| Compound | Symmetry | System | Theory | Density of states within about 0.4 eV of the Fermi level [states/eV per atom] |
|---|---|---|---|---|
| AgIrScZr | F-43m | Ag_Zr (q = 0) center, calculated in a cell of 32 atoms | r2SCAN meta-GGA | 0.644 |